DFT results

According to DFT-PBE, α-cristobalite GaPO4(110) (5.0 Å thick film) (remark: doubtful: it includes the strain energy of another functional's geometry) has a γ_surf of 0.5 J/m².

According to r2SCAN+rVV10, a 2D sheet of monoclinic AlCl3 (C2/m, monoclinic) (thickness of 5 layers) has an E_vac − E_CBM of 2.3 eV.

At the DFT-r2SCAN level, S_i^{0} in cubic ordered SrSe0.75S0.25 (Pm-3m, cubic) (32-atom supercell, elemental reference states) shows a formation energy of 1.0 eV.

At the DFT-HSE06 level, 4H-SiC(10-10) (H-capped slab of thickness 5.3 Å) shows an ionization potential (IP) of 5.8 eV.